Q: What does HISS give for the vacancy–H complex (v_Hf–Hᵢ) in monoclinic hafnium dioxide (total magnetization (μB): 0 for q = +1, 1 for q = 0, metastable minimum for q = +1) (remark: may be a broken-symmetry spin state)?
A: The configuration-coordinate difference ΔQ between the q = +1 and q = 0 equilibrium geometries is 3.65 amu^½ Å and the largest shift in atomic position between the relaxed +1 and 0 charge states is 0.16 Å.

Task: estimate the r2SCAN+rVV10 result for the band of the Si-O stretch of OH bonded to Si (mixed with the motion of the slab's own bonds; the higher in wavenumber of 2 such; one mode per cell) at the reacting site before the step O-HfI3* + H2O → O-HfI2(OH)* + HI (earlier: HfI4 binds at O-H and loses I as HI) on (101) surface of α-cristobalite SiO₂ with 4.9 Q³ silanols/nm² (cell area 1.6 nm²) (remark: such values missed their lab check in r2SCAN+rVV10).
Answer: harmonic frequency ω 987 cm⁻¹ and harmonic vibrational frequency upon H-to-D isotopic substitution 961 cm⁻¹